[r2SCAN with spin–orbit coupling] ordered Ba0.5Ca0.5F2 (space group No. 141): valence-band spin splitting = 0.00 meV, k-linear spin-splitting coefficient of the valence band = 0.00 eV Å, conduction-electron spin splitting = 0.00 meV, spin-splitting coefficient αCB = 0.00 eV Å
[r2SCAN with spin–orbit coupling] C3H2Cl3N3 (space group No. 14): valence-band spin splitting = 0.00 meV, k-linear spin-splitting coefficient of the valence band = 0.00 eV Å, conduction-electron spin splitting = 0.00 meV, spin-splitting coefficient αCB = 0.00 eV Å
[r2SCAN with spin–orbit coupling] RhIBr2 (space group C2/m): valence-band spin splitting = 0.00 meV, k-linear spin-splitting coefficient of the valence band = 0.00 eV Å, conduction-electron spin splitting = 0.00 meV, spin-splitting coefficient αCB = 0.00 eV Å
[r2SCAN with spin–orbit coupling] Ba2SrSn2O7 (space group I4/mmm): valence-band spin splitting = 0.00 meV, k-linear spin-splitting coefficient of the valence band = 0.00 eV Å, conduction-electron spin splitting = 0.00 meV, spin-splitting coefficient αCB = 0.00 eV Å
[r2SCAN with spin–orbit coupling] TlNbOBr4 (space group No. 5): valence-band spin splitting = 0.00 meV, k-linear spin-splitting coefficient of the valence band = 0.05 eV Å, conduction-electron spin splitting = 1 meV
[r2SCAN with spin–orbit coupling] orthorhombic cesium lead chloride (space group No. 62): valence-band spin splitting = 0.00 meV, k-linear spin-splitting coefficient of the valence band = 0.00 eV Å, conduction-electron spin splitting = 0.00 meV, spin-splitting coefficient αCB = 0.00 eV Å
[r2SCAN with spin–orbit coupling] Ca2CrO4(IO3)2·H2O (space group P21/c): valence-band spin splitting = 0.00 meV, k-linear spin-splitting coefficient of the valence band = 0.00 eV Å, conduction-electron spin splitting = 0.00 meV, spin-splitting coefficient αCB = 0.00 eV Å
[r2SCAN with spin–orbit coupling] monoclinic lithium stannate: valence-band spin splitting = 0.00 meV, k-linear spin-splitting coefficient of the valence band = 0.00 eV Å, conduction-electron spin splitting = 0.00 meV, spin-splitting coefficient αCB = 0.00 eV Å
[r2SCAN with spin–orbit coupling] Na2Ba6Nb2O9(PO4)2 (space group No. 164): valence-band spin splitting = 0.00 meV, k-linear spin-splitting coefficient of the valence band = 0.00 eV Å, conduction-electron spin splitting = 0.00 meV, spin-splitting coefficient αCB = 0.00 eV Å
[r2SCAN with spin–orbit coupling] NaLi2RhCl6 (space group R3): valence-band spin splitting = 7 meV, k-linear spin-splitting coefficient of the valence band = 0.06 eV Å, conduction-electron spin splitting = 2 meV
[r2SCAN with spin–orbit coupling] Ba4Ta2O9 (space group No. 165): valence-band spin splitting = 0.00 meV, k-linear spin-splitting coefficient of the valence band = 0.00 eV Å, conduction-electron spin splitting = 0.00 meV, spin-splitting coefficient αCB = 0.00 eV Å
[r2SCAN with spin–orbit coupling] Ca4PI5 (space group C2/m): valence-band spin splitting = 0.00 meV, k-linear spin-splitting coefficient of the valence band = 0.00 eV Å, conduction-electron spin splitting = 0.00 meV, spin-splitting coefficient αCB = 0.00 eV Å
[r2SCAN with spin–orbit coupling] K4Ru2OF10 (space group I4/mmm): valence-band spin splitting = 0.00 meV, k-linear spin-splitting coefficient of the valence band = 0.00 eV Å, conduction-electron spin splitting = 0.00 meV, spin-splitting coefficient αCB = 0.00 eV Å
[r2SCAN with spin–orbit coupling] cuspidine-type La4Ga2O9: valence-band spin splitting = 0.00 meV, k-linear spin-splitting coefficient of the valence band = 0.00 eV Å, conduction-electron spin splitting = 0.00 meV, spin-splitting coefficient αCB = 0.00 eV Å
[r2SCAN with spin–orbit coupling] C6H7AuN4 (space group P-1): valence-band spin splitting = 0.00 meV, k-linear spin-splitting coefficient of the valence band = 0.00 eV Å, conduction-electron spin splitting = 0.00 meV, spin-splitting coefficient αCB = 0.00 eV Å
[r2SCAN with spin–orbit coupling] C6H18B10O2 (space group No. 2): valence-band spin splitting = 0.00 meV, k-linear spin-splitting coefficient of the valence band = 0.00 eV Å, conduction-electron spin splitting = 0.00 meV, spin-splitting coefficient αCB = 0.00 eV Å